compound, space group, system, functional, remark, result, observed
Sb6SSe3Te5, P1, -, HSEsol, -, computed largest E_g near the Fermi energy 0.433 eV; computed energy gap between occupied and unoccupied states 0.433 eV, -
LaTi2Ga4, -, "(100) film, about 14 Å thick (on the ordered crystal's own axes), with Zn for the outermost Ga", DFT (r2SCAN), -, N(E) within ~0.2 eV of E_F 1.079 states/eV per atom, -
Ge2Bi2Te5, R3m, "Sb substituting for Ge (site 2 of 2), 1 in 8", DFT-LDA, doubtful: it includes the strain energy of another functional's geometry, substitution energy 0.34 eV, -
anti-CdI2-type Ta2C, -, "tantalum-site iridium, doped with 16.7% iridium", DFT (r2SCAN), -, unit-cell parameter a 3.103 Å; unit-cell edge length c 4.832 Å; mean dopant–neighbour distance over the 3 closest atoms 2.239 Å; ΔV_atom/V_atom -2.672 %, -
Hf3Si2, P4/mbm, -, hybrid DFT (HSE06), -, N(E) within ~0.2 eV of E_F 0.486 states/eV per atom, -
Mg2Zn3S4Te, R3m, "(11-20) surface, 7.9 Å film", HSE12+SOC, -, valence band maximum below the vacuum level 6.24 eV, -
intermetallic MoZn3, Pm-3m, "(111) face, film thickness 11.0 Å", DFT (PBEsol), -, surface energy per unit area 2.05 J/m^2, -
intermetallic ZrFeRhGa, F-43m, "neutral antisite zirconium on the gallium sublattice, 32-atom cell, chemical potentials of the pure elements", DFT (r2SCAN), -, energy of formation 1.33 eV, -
D022 VAl3, -, "aluminum-site titanium (site 2 of 2), 1 of 27 replaced", DFT (r2SCAN), -, unit-cell parameter a 3.761 Å; unit-cell edge length c 8.233 Å; mean dopant–neighbour distance over the 12 closest atoms 2.739 Å; ΔV_atom/V_atom 0.799 %, -
AgHg2InS4 (silver mercury indium sulfide), I-42m, -, DFT (r2SCAN), -, ΔE_f -0.39 eV/atom, -
Ba2Au5Ge3, P-4m2, "neutral Au-on-Ge antisite (4-fold site), 30-atom cell", DFT (r2SCAN), -, average outward breathing displacement of the defect's nearest neighbours -0.013 Å; largest displacement magnitude among host-lattice atoms 0.133 Å, -
Y2Pd6B, P4/mmm, "neutral Pd vacancy (14-fold site), 36-atom cell", DFT (r2SCAN), -, average outward breathing displacement of the defect's nearest neighbours -1.261 Å; largest displacement magnitude among host-lattice atoms 1.261 Å, -
Sc2FeSi2 (scandium iron silicide), C2/m, -, DFT (r2SCAN), -, unit-cell parameter a 9.840 Å; lattice constant b 3.973 Å; unit-cell edge length c 9.389 Å; density 4.165 g cm⁻³; ⟨d_NN⟩ 2.460 Å; lattice angle β of the conventional cell 118.7 °, -
Ti4BiN2S, P-6m2, -, hybrid DFT (HSE06), -, N(E) within ~0.4 eV of E_F 0.379 states/eV per atom, -
intermetallic Ti4VPd3, P4/mmm, -, GAM, -, computed electronic band gap 0.00 eV, -
epsilon-FeSi-type NiSi, -, -, PET-OMat-S (machine-learned potential), -, ΔE_f -0.40 eV/atom, "NiSi (Pnma): formation enthalpy -85.3 kJ/mol, or -0.442 eV/atom (298 K)"
Zr2Ge (zirconium germanide), I4/mcm, "(101) face, film thickness 8.3 Å", PET-MAD-S 1.6 (machine-learned potential), -, surface energy per unit area 1.82 J/m^2, -
intermetallic Mg4La2NiAu, Amm2, "(110) face, film thickness 9.7 Å", MS1, -, work function Φ 3.40 eV, -
intermetallic Mg3Au2In4, C2/m, -, DFT (r2SCAN), doubtful: it includes the strain energy of another functional's geometry, ΔE_f -0.30 eV/atom, -
Zr6CoIn2, P-62m, -, rev-vdW-DF2, doubtful: it includes the strain energy of another functional's geometry, ΔE_f -0.28 eV/atom, -
InAl2C (indium aluminum carbide), C2/m, -, DFT (PBEsol), -, unit-cell parameter a 5.463 Å; lattice constant b 3.154 Å; unit-cell edge length c 7.571 Å; density 4.742 g cm⁻³; ⟨d_NN⟩ 2.229 Å; mean C–neighbor distance (6 nearest neighbors) 2.088 Å, -
MgCd3SSe3, Cm, "(010) surface, 8.5 Å film", HSEsol, doubtful: it includes the strain energy of another functional's geometry, surface energy per unit area 0.37 J/m^2, -
HfTiSSe3, C2/m, "sheet, 2 layers", HSE06+D3, -, energy of cleavage 0.28 J/m^2, -
BiRuF6 (bismuth ruthenium fluoride), R-3, "ruthenium-site tin, 1 of 4 replaced", DFT (PBEsol), -, substitution energy -2.97 eV, -